DFT results

* InGaZnO$_4$ (amorphous, low density, 4.75 g/cm³), O atom (neighbours Ga at 1.80 Å (which has 4 O), Ga at 1.86 Å (4 O), Ga at 2.27 Å (4 O); 2.59 Å from the defect) at an O vacancy (charge 0; the missing O was bonded to 2 In and 1 Ga; nearest metals Ga at 1.4 Å, In at 2.0 Å, In at 2.0 Å, Ga at 3.1 Å and Zn at 3.1 Å): r2SCAN meta-GGA (remark: such values missed their lab check; a learned potential made the glass) quadrupole coupling C_Q of ¹⁷O 5.64 MHz, field-gradient asymmetry η 0.43
* Ni2Si [Pnma], randomly placed interstitial C atoms, 6.2 per 100 lattice sites, atoms at rest, averaged over directions: LDA + Kubo-Greenwood on PBEsol geometries (remark: not checked against measurements) residual resistivity 72.7 μΩ cm, residual resistivity per defect concentration 12 μΩ cm per % of sites
* a-In–Ga–Zn–O with cation ratio In:Ga:Zn = 3:2:1, O atom (of a hydroxyl; neighbours Ga at 1.93 Å (which has 4 O), In at 2.15 Å (5 O), In at 2.52 Å (6 O); H at 0.996 Å; 1.0 Å from the defect) at an O vacancy holding two H (charge +2; as one H on metal and a hydroxyl; the missing O was bonded to 3 In and 1 Ga; nearest metals In at 2.1 Å, In at 2.2 Å, Ga at 2.4 Å, In at 2.4 Å and Ga at 3.7 Å): r2SCAN meta-GGA (remark: not checked against measurements; a learned potential made the glass; without the cell's charged background, about 0.2 eV higher per unit of positive charge; with the core hole its sign may differ) initial-state O 1s binding-energy shift (relative to its element's mean in the defect-free film) 0.90 eV, initial-state O 1s binding-energy shift (relative to the same atom without the defect) 1.53 eV
* indium gallium oxide (amorphous, 1 In per 1 Ga), H atom (of a hydroxyl; nearest O at 0.982 and 1.77 Å; its O has Ga at 2.01 Å (which has 5 O), In at 2.13 Å (5 O), In at 2.44 Å (6 O)) at interstitial H (charge -1; as a hydroxyl; nearest metals Ga at 2.3 Å, Ga at 2.5 Å, In at 2.6 Å, Ga at 2.6 Å and In at 2.9 Å): LAK on r²SCAN geometries (remark: such values missed their lab check, which had only other elements; a learned potential made the glass; metals trap two of the electrons, and in HSE06 such forms are almost never as stable as charge +1; includes a lasting rearrangement of the glass) quadrupole coupling C_Q of ²H 0.228 MHz, field-gradient asymmetry η 0.06